Relaxed structures from a DFT study of S on C's site at the C core of the 30° Shockley partial in SiC (F-43m)

They can include metastable forms and reference structures, such as a clean host or a free molecule. Learned potentials proposed many of the starting structures, and made any amorphous part.

The defect in the dipole's cell (C287SSi288, charge -2), relaxed in r2SCAN:
576
Lattice="16.4965 -15.1155 0.7512 15.6266 15.1155 -0.6638 0 0 12.3218" pbc="T T T"
C 9.608 7.231 -0.276
Si 20.341 5.35 -0.169
C 20.324 7.231 -0.173
Si 11.403 7.855 -0.192
Si 22.094 7.867 -0.226
C 11.422 9.75 -0.171
Si 13.279 2.828 -0.093
C 13.227 4.714 -0.148
C 18.575 4.717 -0.128
Si 15.006 5.339 -0.127
C 14.989 7.227 -0.136
Si 16.767 7.852 -0.13
C 16.773 9.74 -0.104
Si 13.215 10.37 -0.108
Si 18.55 10.366 -0.118
C 18.579 12.254 -0.067
C 13.262 12.262 -0.035
Si 15.058 12.897 -0.013
C 9.912 -0.34 0.113
Si 11.655 0.305 0.053
Si 9.974 -2.227 0.218
Si 20.632 -2.188 0.176
C 22.52 -5.335 0.314
C 24.32 -2.761 0.332
Si 8.244 -4.777 0.374
Si 24.311 -4.682 0.385
C 8.235 -2.91 0.367
C 6.461 -5.378 0.457
Si 4.729 -2.232 0.569
Si 26.143 -2.175 0.652
C 4.764 -0.339 0.707
Si 3.045 0.316 0.761
C 31.664 -0.322 0.854
Si 29.915 0.317 0.902
C 3.23 2.21 0.921
C 26.298 -0.286 0.953
Si 5.052 2.832 1.005
Si 26.52 2.894 1.136
C 5.096 4.721 1.061
C 26.546 4.764 1.168
Si 6.909 5.317 1.189
Si 8.71 7.87 1.24
C 8.778 2.151 1.325
C 24.75 2.348 1.255
C 10.526 4.701 1.325
Si 22.995 5.39 1.285
C 22.985 7.26 1.295
Si 10.566 2.805 1.389
Si 21.271 2.845 1.397
C 15.906 4.712 1.422
C 21.237 4.731 1.362
Si 12.317 5.331 1.377
Si 17.68 5.338 1.413
C 12.304 7.225 1.361
C 17.659 7.225 1.405
Si 14.093 7.849 1.403
Si 19.433 7.852 1.38
C 14.104 9.742 1.431
C 19.43 9.733 1.404
Si 15.89 10.368 1.448
C 23.086 -0.311 1.487
Si 19.604 0.318 1.546
C 14.186 2.196 1.468
C 19.518 2.206 1.46
Si 15.957 2.823 1.469
C 15.929 12.26 1.511
Si 17.718 12.895 1.505
C 12.533 -0.327 1.608
C 17.85 -0.318 1.578
Si 8.927 0.269 1.638
Si 14.289 0.308 1.573
Si 24.723 0.527 1.59
C 14.394 -12.902 1.696
Si 16.177 -12.269 1.678
C 16.229 -10.381 1.734
Si 18.017 -9.751 1.747
Si 16.227 -4.719 1.737
C 16.179 -2.835 1.685
Si 12.613 -2.211 1.698
Si 17.949 -2.205 1.681
Si 12.692 -9.736 1.78
C 12.694 -7.857 1.796
C 18.033 -7.863 1.767
Si 14.47 -7.23 1.766
Si 19.823 -7.238 1.802
C 14.452 -5.348 1.751
C 19.813 -5.348 1.78
Si 10.894 -4.727 1.807
Si 21.6 -4.715 1.827
C 10.852 -2.848 1.762
C 21.558 -2.825 1.761
Si 23.333 -2.162 1.784
C 23.416 -7.887 1.916
Si 9.137 -7.241 1.89
C 9.125 -5.368 1.9
Si 7.34 -2.235 1.946
C 7.342 -0.457 1.903
C 25.218 -5.331 1.962
Si 5.576 -4.754 2.023
Si 27.023 -4.729 2.11
C 5.58 -2.888 2.067
C 27.061 -2.834 2.187
Si 28.876 -2.218 2.264
C 2.178 -0.325 2.289
Si 0.43 0.316 2.331
Si 5.793 0.287 2.262
C 29.019 -0.323 2.419
Si 27.288 0.322 2.504
C 5.957 2.181 2.534
C 27.374 2.223 2.646
Si 25.661 5.387 2.728
Si 7.801 2.742 2.788
Si 23.888 2.948 2.823
C 7.809 4.666 2.765
C 23.878 4.801 2.813
Si 9.603 5.319 2.837
C 9.607 7.227 2.805
C 22.164 2.226 2.937
C 13.223 4.708 2.933
Si 20.342 5.351 2.91
C 14.988 7.225 2.945
C 20.325 7.232 2.908
Si 11.4 7.854 2.888
Si 22.095 7.869 2.854
C 11.419 9.751 2.91
Si 22.221 0.332 3.036
C 11.492 2.181 2.963
C 16.861 2.199 3.018
Si 13.268 2.82 2.986
Si 18.619 2.832 2.994
C 18.576 4.717 2.951
Si 15.002 5.336 2.954
Si 16.767 7.852 2.95
C 16.774 9.741 2.978
Si 13.212 10.37 2.973
Si 18.554 10.369 2.963
C 13.254 12.263 3.047
C 18.585 12.258 3.021
C 15.198 -0.322 3.119
C 20.489 -0.31 3.112
Si 11.614 0.295 3.138
Si 16.949 0.312 3.102
Si 15.051 12.897 3.068
C 17.05 -12.904 3.206
Si 18.847 -12.272 3.223
C 13.516 -2.842 3.237
C 18.858 -2.834 3.244
Si 15.275 -2.205 3.211
C 9.868 -0.351 3.216
Si 13.524 -12.265 3.254
C 13.567 -10.377 3.304
C 18.902 -10.382 3.287
Si 20.7 -9.758 3.345
Si 15.346 -9.747 3.283
C 15.357 -7.862 3.302
Si 11.805 -7.233 3.346
Si 17.137 -7.232 3.303
C 11.789 -5.358 3.333
C 17.124 -5.349 3.286
Si 13.556 -4.721 3.289
Si 18.903 -4.718 3.302
Si 9.958 -2.222 3.314
Si 20.629 -2.194 3.261
C 10.034 -7.865 3.404
C 20.721 -7.865 3.357
Si 22.515 -7.238 3.429
C 22.522 -5.331 3.394
C 24.329 -2.751 3.408
C 6.461 -5.376 3.54
Si 8.234 -4.748 3.465
Si 24.314 -4.678 3.464
C 8.211 -2.876 3.477
Si 4.746 -2.227 3.647
Si 26.171 -2.187 3.729
C 4.853 -0.335 3.782
Si 3.104 0.31 3.844
C 31.644 -0.322 3.935
C 26.412 -0.319 4.045
Si 29.896 0.317 3.989
Si 24.767 0.526 3.954
C 3.239 2.207 4.004
Si 5.059 2.821 4.068
C 5.098 4.716 4.142
Si 26.534 2.9 4.219
C 26.552 4.767 4.246
C 24.779 2.341 4.34
Si 6.907 5.318 4.266
Si 8.709 7.87 4.319
C 8.75 2.12 4.41
C 10.517 4.689 4.406
C 21.235 4.73 4.442
Si 22.993 5.389 4.372
C 12.301 7.221 4.441
C 22.985 7.255 4.376
C 14.191 2.196 4.544
C 19.515 2.206 4.54
Si 10.555 2.787 4.466
Si 15.96 2.824 4.547
Si 21.268 2.845 4.48
C 15.907 4.712 4.501
Si 12.312 5.325 4.457
Si 17.68 5.338 4.492
C 17.658 7.224 4.486
Si 14.09 7.846 4.482
Si 19.432 7.849 4.46
C 14.102 9.739 4.51
C 19.428 9.73 4.487
Si 15.888 10.367 4.527
C 23.195 -0.275 4.594
Si 14.304 0.307 4.643
Si 19.593 0.318 4.634
C 15.924 12.258 4.589
Si 17.708 12.898 4.579
C 12.563 -0.33 4.667
C 17.845 -0.319 4.66
C 14.387 -12.902 4.777
Si 16.173 -12.269 4.758
C 16.226 -10.38 4.815
Si 18.015 -9.749 4.828
C 18.032 -7.861 4.848
Si 14.47 -7.23 4.846
C 14.452 -5.349 4.831
Si 16.227 -4.719 4.818
C 10.875 -2.868 4.832
C 16.179 -2.836 4.765
C 21.574 -2.811 4.84
Si 12.627 -2.215 4.77
Si 17.947 -2.205 4.762
Si 8.927 0.242 4.779
Si 12.695 -9.734 4.859
C 12.696 -7.857 4.876
Si 19.823 -7.234 4.884
C 19.817 -5.342 4.861
Si 10.901 -4.743 4.88
Si 21.606 -4.707 4.907
Si 23.361 -2.145 4.871
C 23.415 -7.886 4.997
Si 9.144 -7.26 4.959
C 9.14 -5.404 4.958
C 25.216 -5.331 5.043
Si 5.575 -4.766 5.104
Si 7.347 -2.305 5.093
Si 27.02 -4.731 5.195
C 5.575 -2.899 5.159
C 27.054 -2.836 5.28
C 2.164 -0.322 5.347
Si 28.868 -2.212 5.351
Si 0.425 0.317 5.398
Si 5.704 0.284 5.389
C 28.993 -0.316 5.518
Si 27.24 0.336 5.602
C 5.948 2.174 5.617
C 7.335 -0.498 5.676
C 27.372 2.229 5.732
C 7.807 4.668 5.843
Si 25.66 5.378 5.809
Si 7.797 2.753 5.865
Si 23.893 2.904 5.892
C 23.882 4.775 5.888
Si 9.603 5.32 5.916
C 9.607 7.228 5.884
Si 22.094 7.86 5.933
C 11.507 2.182 6.037
C 22.16 2.225 6.012
C 13.226 4.711 6.012
C 18.576 4.716 6.032
Si 15.004 5.338 6.033
Si 20.341 5.348 5.991
C 14.987 7.225 6.025
C 20.324 7.227 5.988
Si 11.4 7.852 5.968
Si 16.766 7.851 6.03
C 11.42 9.747 5.989
Si 18.546 10.364 6.04
Si 22.254 0.342 6.1
C 16.862 2.199 6.099
Si 13.278 2.824 6.062
Si 18.62 2.832 6.075
C 16.769 9.738 6.058
Si 13.212 10.368 6.052
C 18.563 12.249 6.098
C 13.257 12.26 6.125
Si 15.05 12.897 6.146
C 9.98 -0.37 6.247
C 15.2 -0.321 6.201
C 20.504 -0.305 6.177
Si 11.678 0.296 6.184
Si 16.949 0.312 6.185
C 17.048 -12.903 6.285
Si 13.52 -12.265 6.338
Si 18.848 -12.271 6.299
C 13.519 -2.842 6.319
C 18.86 -2.831 6.324
Si 15.278 -2.204 6.292
Si 20.631 -2.188 6.336
C 13.565 -10.376 6.386
C 18.901 -10.382 6.366
Si 20.7 -9.763 6.423
Si 15.344 -9.746 6.364
C 15.356 -7.861 6.383
C 20.72 -7.868 6.438
Si 11.805 -7.237 6.427
Si 17.136 -7.231 6.384
C 11.791 -5.362 6.416
C 17.125 -5.347 6.367
Si 13.558 -4.722 6.371
Si 18.904 -4.716 6.383
Si 10 -2.257 6.375
C 10.034 -7.872 6.485
Si 22.514 -7.239 6.51
C 22.519 -5.334 6.475
Si 8.263 -4.826 6.519
Si 24.31 -4.681 6.545
C 8.283 -3.005 6.513
C 24.319 -2.761 6.492
C 6.467 -5.39 6.617
Si 4.705 -2.229 6.718
Si 26.142 -2.175 6.812
C 4.722 -0.337 6.849
Si 3.031 0.318 6.919
C 31.65 -0.322 7.008
C 26.298 -0.286 7.114
Si 29.907 0.318 7.059
C 3.227 2.211 7.086
Si 5.058 2.814 7.147
C 5.098 4.71 7.226
Si 26.52 2.893 7.298
C 26.546 4.763 7.331
Si 6.908 5.318 7.346
C 7.372 -0.51 7.431
C 24.75 2.347 7.416
Si 22.995 5.383 7.445
Si 8.709 7.87 7.398
C 8.794 2.144 7.472
Si 10.581 2.809 7.537
C 10.529 4.702 7.483
C 21.237 4.728 7.523
Si 12.32 5.332 7.536
C 12.304 7.226 7.522
C 22.988 7.249 7.453
Si 19.434 7.85 7.539
C 23.085 -0.311 7.649
C 14.194 2.198 7.625
C 19.518 2.205 7.621
Si 15.962 2.825 7.627
Si 21.271 2.843 7.558
C 15.908 4.713 7.581
Si 17.681 5.339 7.572
C 17.659 7.225 7.566
Si 14.092 7.849 7.563
C 14.101 9.741 7.591
C 19.431 9.733 7.563
Si 15.885 10.366 7.608
C 12.569 -0.328 7.748
C 17.852 -0.318 7.741
Si 9.021 0.266 7.697
Si 14.312 0.31 7.727
Si 19.605 0.318 7.708
C 15.918 12.258 7.672
Si 17.699 12.894 7.66
Si 16.173 -12.267 7.837
C 16.18 -2.834 7.848
Si 17.95 -2.204 7.843
Si 24.722 0.527 7.752
C 14.39 -12.901 7.856
C 16.226 -10.379 7.895
Si 12.691 -9.737 7.942
Si 18.014 -9.749 7.907
C 18.031 -7.861 7.928
Si 14.469 -7.23 7.928
C 14.452 -5.348 7.914
C 19.812 -5.346 7.942
Si 16.227 -4.719 7.9
C 10.88 -2.866 7.92
C 21.557 -2.824 7.922
Si 12.634 -2.215 7.853
Si 23.332 -2.162 7.945
C 12.694 -7.858 7.959
Si 9.148 -7.271 8.045
Si 19.821 -7.236 7.963
C 9.148 -5.416 8.044
Si 10.907 -4.747 7.964
Si 21.6 -4.714 7.988
Si 7.374 -2.322 7.99
C 23.415 -7.887 8.077
C 25.218 -5.331 8.122
Si 5.579 -4.762 8.174
C 5.589 -2.884 8.214
Si 27.022 -4.729 8.27
C 27.059 -2.834 8.348
Si 5.784 0.259 8.312
Si 28.874 -2.218 8.425
C 2.136 -0.326 8.432
Si 0.405 0.318 8.485
C 29.017 -0.323 8.58
Si 27.286 0.323 8.666
C 5.991 2.145 8.686
C 27.373 2.224 8.809
Si 7.829 2.754 8.931
C 7.817 4.667 8.92
Si 25.661 5.385 8.895
Si 23.888 2.947 8.985
C 23.877 4.8 8.976
Si 9.611 5.328 8.993
C 9.609 7.232 8.964
Si 11.403 7.857 9.048
Si 22.096 7.86 9.01
C 11.509 2.192 9.117
C 22.164 2.226 9.099
Si 13.284 2.829 9.142
C 13.229 4.715 9.092
C 18.577 4.717 9.112
Si 15.007 5.34 9.114
Si 20.342 5.348 9.07
C 14.989 7.227 9.105
C 20.325 7.229 9.067
Si 16.767 7.852 9.11
C 16.772 9.74 9.136
C 11.419 9.753 9.07
Si 13.211 10.371 9.134
Si 18.549 10.364 9.117
Si 22.221 0.332 9.199
C 16.861 2.199 9.179
Si 18.62 2.832 9.155
C 13.252 12.264 9.209
C 18.577 12.253 9.172
Si 15.047 12.897 9.229
C 9.918 -0.35 9.291
C 15.198 -0.32 9.285
C 20.488 -0.31 9.275
Si 11.667 0.306 9.251
Si 16.949 0.313 9.267
C 17.044 -12.902 9.366
Si 13.522 -12.264 9.416
Si 18.842 -12.267 9.378
C 18.9 -10.38 9.447
Si 15.344 -9.746 9.445
C 17.124 -5.347 9.449
C 13.518 -2.839 9.404
C 18.858 -2.833 9.407
Si 9.988 -2.24 9.449
Si 15.278 -2.203 9.375
Si 20.628 -2.194 9.423
C 13.565 -10.376 9.466
Si 20.699 -9.76 9.502
C 15.356 -7.861 9.465
C 20.721 -7.866 9.517
Si 11.805 -7.234 9.512
Si 17.136 -7.231 9.465
C 11.79 -5.358 9.502
Si 13.558 -4.72 9.454
Si 18.902 -4.717 9.464
C 8.244 -2.927 9.549
C 10.034 -7.867 9.574
Si 22.515 -7.239 9.59
C 22.521 -5.332 9.555
Si 8.254 -4.799 9.578
Si 24.314 -4.678 9.625
C 24.328 -2.751 9.569
C 6.465 -5.383 9.692
Si 4.725 -2.234 9.785
Si 26.171 -2.187 9.891
C 4.785 -0.333 9.885
Si 3.05 0.312 9.964
C 31.638 -0.322 10.098
Si 24.768 0.526 10.117
C 26.413 -0.319 10.208
Si 29.892 0.317 10.153
C 3.237 2.206 10.156
Si 5.063 2.82 10.208
C 5.102 4.71 10.295
Si 26.534 2.901 10.384
C 26.551 4.77 10.413
Si 6.912 5.315 10.425
C 24.779 2.342 10.502
Si 22.993 5.392 10.534
C 22.984 7.259 10.538
Si 8.71 7.871 10.479
C 8.812 2.18 10.568
Si 10.604 2.841 10.626
Si 21.268 2.846 10.642
C 10.536 4.72 10.565
C 21.235 4.731 10.604
Si 12.327 5.342 10.617
C 12.307 7.232 10.602
C 17.657 7.223 10.646
Si 19.431 7.845 10.62
Si 14.095 7.852 10.643
C 19.423 9.726 10.643
S 7.31 -0.42 10.712
C 14.19 2.198 10.707
C 19.514 2.206 10.702
Si 15.961 2.824 10.708
C 15.907 4.712 10.662
Si 17.681 5.337 10.653
C 14.105 9.743 10.671
Si 15.89 10.369 10.688
C 15.928 12.26 10.75
Si 17.713 12.897 10.74
C 12.537 -0.323 10.832
C 17.842 -0.318 10.824
C 23.195 -0.274 10.755
Si 14.295 0.31 10.808
Si 19.592 0.318 10.797
Si 9.24 0.376 10.843
C 14.386 -12.902 10.938
Si 16.171 -12.268 10.919
C 16.177 -2.834 10.93
Si 12.623 -2.209 10.934
Si 17.946 -2.204 10.925
C 16.226 -10.379 10.976
Si 12.694 -9.733 11.023
Si 18.015 -9.748 10.988
C 12.695 -7.855 11.041
C 18.032 -7.86 11.009
Si 14.47 -7.228 11.01
Si 19.823 -7.234 11.044
C 14.451 -5.347 10.996
C 19.817 -5.342 11.022
Si 10.897 -4.734 11.045
Si 16.226 -4.718 10.981
C 10.862 -2.852 10.997
C 21.574 -2.811 11.002
Si 23.361 -2.145 11.033
Si 9.14 -7.248 11.126
C 9.128 -5.378 11.125
Si 21.607 -4.707 11.069
Si 7.36 -2.503 11.143
C 23.417 -7.889 11.157
C 25.217 -5.331 11.204
Si 5.566 -4.785 11.258
C 5.57 -2.906 11.298
Si 27.021 -4.73 11.356
C 27.055 -2.835 11.442
Si 28.869 -2.212 11.514
C 2.169 -0.321 11.506
Si 5.532 0.377 11.541
Si 0.425 0.317 11.56
C 28.995 -0.316 11.683
Si 27.242 0.335 11.766
C 5.95 2.189 11.781
C 27.373 2.229 11.894
Si 7.824 2.752 12.044
C 7.81 4.666 12.003
Si 25.657 5.388 11.973
Si 23.893 2.907 12.053
C 23.881 4.78 12.051
Si 9.608 5.326 12.081
C 11.505 2.192 12.206
C 22.161 2.227 12.174
Si 18.618 2.832 12.237
C 20.504 -0.304 12.338
Si 16.941 0.312 12.348
Si 22.255 0.343 12.261
C 16.858 2.199 12.261
C 17.05 -12.903 12.443
C 15.185 -0.32 12.367
Si 13.522 -12.265 12.5
Si 18.847 -12.271 12.458
C 13.567 -10.377 12.547
C 18.903 -10.383 12.525
Si 15.345 -9.747 12.526
C 15.357 -7.862 12.545
Si 17.137 -7.231 12.545
C 17.125 -5.348 12.528
Si 13.552 -4.718 12.534
Si 18.904 -4.716 12.544
C 13.508 -2.837 12.484
C 18.861 -2.832 12.485
Si 15.271 -2.203 12.455
Si 20.701 -9.763 12.581
C 20.721 -7.869 12.595
Si 11.802 -7.229 12.591
C 11.783 -5.352 12.581
C 10.028 -7.855 12.653
Si 22.515 -7.241 12.67
